{"compound": "an adlayer of PhEt on Ru(0001)", "system": "1.02 nm² cell, PhEt: ethylbenzene", "method": "RPBE//rev-vdW-DF2", "remark": "not checked against measurements", "average chemisorption or physisorption energy per adsorbate at 1.0 per nm², negative if bound [eV]": -0.52, "average chemisorption or physisorption energy per adsorbate at 2.0 per nm², negative if bound [eV]": 0.07, "average chemisorption or physisorption energy per adsorbate at 2.9 per nm², negative if bound [eV]": 0.83}
{"compound": "surface-bound CO on the (321) facet of molybdenum", "system": "1.11 nm² cell", "method": "r2SCAN+rVV10//rev-vdW-DF2", "average chemisorption or physisorption energy per adsorbate at 0.9 per nm², negative if bound [eV]": -2.42, "average chemisorption or physisorption energy per adsorbate at 5.4 per nm², negative if bound [eV]": -2.40, "average chemisorption or physisorption energy per adsorbate at 7.2 per nm², negative if bound [eV]": -2.24, "average chemisorption or physisorption energy per adsorbate at 9.0 per nm², negative if bound [eV]": -2.14, "average chemisorption or physisorption energy per adsorbate at 10.8 per nm², negative if bound [eV]": -2.02, "average chemisorption or physisorption energy per adsorbate at 14.4 per nm², negative if bound [eV]": -1.80}
{"compound": "tetragonal WSi2(112) slab with Si termination and a CO adsorbate layer", "system": "1.24 nm² cell", "method": "RPBE//rev-vdW-DF2", "remark": "not checked against measurements; the surface itself rearranges; at best metastable in rev-vdW-DF2; lies above a mixture of thinner and denser layers in rev-vdW-DF2", "average chemisorption or physisorption energy per adsorbate at 9.6 per nm², negative if bound [eV]": -0.18}
{"compound": "adlayer of N(CH3)3 on Al-terminated D023-ZrAl3(110)", "system": "1.47 nm² cell", "method": "rev-vdW-DF2", "remark": "not checked against measurements", "average chemisorption or physisorption energy per adsorbate at 0.7 per nm², negative if bound [eV]": -1.15, "average chemisorption or physisorption energy per adsorbate at 1.4 per nm², negative if bound [eV]": -1.09, "average chemisorption or physisorption energy per adsorbate at 2.0 per nm², negative if bound [eV]": -1.02, "average chemisorption or physisorption energy per adsorbate at 2.7 per nm², negative if bound [eV]": -0.95}
{"compound": "surface-bound NO on the (111) facet of copper", "system": "0.9 nm² cell", "method": "RPBE//rev-vdW-DF2", "average chemisorption or physisorption energy per adsorbate at 14.4 per nm², negative if bound [eV]": -0.33, "average chemisorption or physisorption energy per adsorbate at 17.7 per nm², negative if bound [eV]": -0.10}
{"compound": "an adlayer of AlCl on Pt(111)", "system": "1.29 nm² cell", "method": "optB88-vdW//rev-vdW-DF2", "remark": "not checked against measurements; the surface itself rearranges; lies above a mixture of thinner and denser layers in rev-vdW-DF2", "average chemisorption or physisorption energy per adsorbate at 11.7 per nm², negative if bound [eV]": -2.88}
{"compound": "surface-bound NO on the (211) facet of rhodium", "system": "1.07 nm² cell", "method": "RPBE//rev-vdW-DF2", "average chemisorption or physisorption energy per adsorbate at 0.9 per nm², negative if bound [eV]": -2.37, "average chemisorption or physisorption energy per adsorbate at 3.7 per nm², negative if bound [eV]": -2.30, "average chemisorption or physisorption energy per adsorbate at 5.6 per nm², negative if bound [eV]": -2.17, "average chemisorption or physisorption energy per adsorbate at 7.5 per nm², negative if bound [eV]": -2.05, "average chemisorption or physisorption energy per adsorbate at 9.4 per nm², negative if bound [eV]": -1.90, "average chemisorption or physisorption energy per adsorbate at 11.2 per nm², negative if bound [eV]": -1.78}
{"compound": "surface-bound NO on the (111) facet of nickel", "system": "0.85 nm² cell", "method": "optB88-vdW//rev-vdW-DF2", "remark": "not checked against measurements", "average chemisorption or physisorption energy per adsorbate at 14.2 per nm², negative if bound [eV]": -2.10, "average chemisorption or physisorption energy per adsorbate at 15.3 per nm², negative if bound [eV]": -1.99}
{"compound": "NH3(ads) layer on C49-TiSi2(021) (Si-term., a < c < b)", "system": "1.36 nm² cell", "method": "RPBE//rev-vdW-DF2", "remark": "not checked against measurements", "average chemisorption or physisorption energy per adsorbate at 0.7 per nm², negative if bound [eV]": -0.29, "average chemisorption or physisorption energy per adsorbate at 3.7 per nm², negative if bound [eV]": -0.06, "average chemisorption or physisorption energy per adsorbate at 5.9 per nm², negative if bound [eV]": 0.17}
{"compound": "an adlayer of CO on Si-terminated hexagonal MoSi2(10-11)", "system": "1.07 nm² cell", "method": "r2SCAN+rVV10//rev-vdW-DF2", "remark": "not checked against measurements", "average chemisorption or physisorption energy per adsorbate at 0.9 per nm², negative if bound [eV]": -1.45, "average chemisorption or physisorption energy per adsorbate at 3.7 per nm², negative if bound [eV]": -1.22, "average chemisorption or physisorption energy per adsorbate at 5.6 per nm², negative if bound [eV]": -1.09, "average chemisorption or physisorption energy per adsorbate at 7.5 per nm², negative if bound [eV]": -0.98, "average chemisorption or physisorption energy per adsorbate at 9.4 per nm², negative if bound [eV]": -0.87}
{"compound": "Si-terminated IrSi(011) bearing a PF3 adlayer (axes b < a < c)", "system": "1.57 nm² cell", "method": "rev-vdW-DF2", "remark": "not checked against measurements", "average chemisorption or physisorption energy per adsorbate at 0.6 per nm², negative if bound [eV]": -1.30, "average chemisorption or physisorption energy per adsorbate at 1.3 per nm², negative if bound [eV]": -1.31, "average chemisorption or physisorption energy per adsorbate at 1.9 per nm², negative if bound [eV]": -1.31, "average chemisorption or physisorption energy per adsorbate at 2.5 per nm², negative if bound [eV]": -1.31, "average chemisorption or physisorption energy per adsorbate at 3.2 per nm², negative if bound [eV]": -1.24, "average chemisorption or physisorption energy per adsorbate at 3.8 per nm², negative if bound [eV]": -1.19}
{"compound": "adlayer of tmeda on Si-terminated NiSi2(111)", "system": "1.54 nm² cell, tmeda: tetramethylethylenediamine", "method": "rev-vdW-DF2", "remark": "not checked against measurements; lies above a mixture of thinner and denser layers in rev-vdW-DF2", "average chemisorption or physisorption energy per adsorbate at 2.0 per nm², negative if bound [eV]": -1.17}